Calculated properties

Compound, Space group, Theory, Bulk modulus B [GPa]
VFeRuAl, P4/nmm, r²SCAN, 246
ScIn5GaAl5O18, Cm, r²SCAN, 162
CuZnTeI, R3m, r2SCAN+rVV10, 47
ScW2Mo, P3m1, r²SCAN, 203